Calculated properties

According to TASK, C10H14FeN4O12 in P-1 has a net moment of 0.10 μB/atom. According to GGA-PBEsol, Pt₂Tl₃ in P3̄m1 has a lowest optical phonon at the zone centre (negative if imaginary) of 57.83 cm⁻¹. According to SCAN+rVV10, Be₂Mg₃Se₂Te₃ in R3m (+2% (0001) biaxial strain) has a volume of 26.8 Å³/atom. At the DFT-LDA level, KNa₂YCl₆ in R3 (+3% (0001) biaxial strain) shows an energy relative to the unstrained cell of 4.410 meV/atom and a mean in-plane stress, positive in tension of 0.973 GPa. According to r²SCAN, Y₂Zn₂Cd in P4/mbm has a volume of 22.6 Å³/atom. According to HISS, KPuCO₅ in P6₃/mmc has a largest spin moment on one atom of 2.440 μB. According to r²SCAN, NiRu₃Co₂ in Amm2 ((100)-plane biaxial strain: +4.5%, cell clamped out of plane) has a calculated band gap of 0.00 eV. At the HSE level, Sn4Si3Ge in P3m1 (+0.75% biaxial strain in the (0001) plane) shows a calculated smallest direct gap of 0.670 eV, an energy relative to the unstrained cell of 1.391 meV/atom and a mean in-plane stress, positive in tension of 1.130 GPa. At the r²SCAN+rVV10 level, ScPd₆Ge₂ in P6̄2m (in the unit cell of ScPd₆Sn₂) shows a density of states within about 0.2 eV of the Fermi level of 0.318 states/eV per atom. At the GGA-PBEsol level, Fe₃Co₂ in P3̄m1 shows a net moment of 2.27 μB/atom. According to DD-r²SCANH, SrPbZn₂O₂S₂ in P3m1 (+1.2% uniaxial deformation along [112̄0]) has an onset of strong absorption (10 per μm) of 4.422 eV, a reflectance at 589 nm of 15.93 %, a refractive index at 589 nm of 2.329, an extinction coefficient at 589 nm of 0.000, a refractive index at 193 nm of 2.676 and an extinction coefficient at 193 nm of 1.080. At the PET-MAD-S 1.6 (machine-learned potential) level, YPdCd in P6̄2m shows a lowest optical phonon at the zone centre (negative if imaginary) of 66.40 cm⁻¹.